Formula, Space group, Theory, Result
Sr7Ru4O19, C2/m, DFT (r2SCAN), mean net atomic charge of Sr from Bader analysis 1.65 e; mean net atomic charge of Ru from Bader analysis 2.22 e; mean net atomic charge of O from Bader analysis -1.07 e
Rh9CrTi2, No. 123, DFT (r2SCAN), mean net atomic charge of Ti from Bader analysis 1.56 e; mean net atomic charge of Cr from Bader analysis 1.03 e; mean net atomic charge of Rh from Bader analysis -0.46 e
SnAuHo, No. 186, DFT (r2SCAN), mean net atomic charge of Ho from Bader analysis 1.62 e; mean net atomic charge of Au from Bader analysis -1.36 e; mean net atomic charge of Sn from Bader analysis -0.26 e
C12H12N10NiO4S2, P-1, r²SCAN+rVV10, mean net atomic charge of Ni from Bader analysis 1.36 e; mean net atomic charge of C from Bader analysis 0.85 e; mean net atomic charge of O from Bader analysis -1.24 e; mean net atomic charge of N from Bader analysis -1.15 e; mean net atomic charge of H from Bader analysis 0.38 e; mean net atomic charge of S from Bader analysis 0.17 e
TiCrBiO6, No. 102, r²SCAN+U, mean net atomic charge of Bi from Bader analysis 2.64 e; mean net atomic charge of Cr from Bader analysis 1.95 e; mean net atomic charge of Ti from Bader analysis 2.43 e; mean net atomic charge of O from Bader analysis -1.17 e
K3VF6, C2/m, r²SCAN+U, mean net atomic charge of K from Bader analysis 0.90 e; mean net atomic charge of V from Bader analysis 2.11 e; mean net atomic charge of F from Bader analysis -0.80 e
LiNaCsBr3, No. 63, r²SCAN+rVV10, mean net atomic charge of Cs from Bader analysis 0.84 e; mean net atomic charge of Na from Bader analysis 0.87 e; mean net atomic charge of Li from Bader analysis 0.89 e; mean net atomic charge of Br from Bader analysis -0.87 e
Sr3Mg7Au4, C2/m, DFT (r2SCAN), mean net atomic charge of Sr from Bader analysis 1.33 e; mean net atomic charge of Mg from Bader analysis 1.13 e; mean net atomic charge of Au from Bader analysis -2.97 e
Pd4InGe, Pnma, DFT (r2SCAN), mean net atomic charge of Pd from Bader analysis -0.29 e; mean net atomic charge of In from Bader analysis 0.68 e; mean net atomic charge of Ge from Bader analysis 0.49 e
AuZr4N2, No. 63, DFT (r2SCAN), mean net atomic charge of Zr from Bader analysis 1.53 e; mean net atomic charge of Au from Bader analysis -2.17 e; mean net atomic charge of N from Bader analysis -1.98 e
MnFeB3, Cmcm, DFT (r2SCAN), mean net atomic charge of Mn from Bader analysis 0.98 e; mean net atomic charge of Fe from Bader analysis 0.54 e; mean net atomic charge of B from Bader analysis -0.51 e
CsPuAs2O8, No. 147, r²SCAN+U, mean net atomic charge of Cs from Bader analysis 0.92 e; mean net atomic charge of Pu from Bader analysis 2.78 e; mean net atomic charge of As from Bader analysis 2.82 e; mean net atomic charge of O from Bader analysis -1.17 e
Zn4CuNi3, No. 139, DFT (r2SCAN), mean net atomic charge of Ni from Bader analysis -0.24 e; mean net atomic charge of Cu from Bader analysis -0.12 e; mean net atomic charge of Zn from Bader analysis 0.21 e
Ni10YLa, No. 47, DFT (r2SCAN), mean net atomic charge of La from Bader analysis 1.43 e; mean net atomic charge of Y from Bader analysis 1.74 e; mean net atomic charge of Ni from Bader analysis -0.32 e
Au4Fe, No. 139, DFT (r2SCAN), mean net atomic charge of Fe from Bader analysis 0.79 e; mean net atomic charge of Au from Bader analysis -0.20 e
InCaTlCl6, No. 163, r²SCAN+rVV10, mean net atomic charge of Tl from Bader analysis 0.80 e; mean net atomic charge of Ca from Bader analysis 1.60 e; mean net atomic charge of In from Bader analysis 1.75 e; mean net atomic charge of Cl from Bader analysis -0.69 e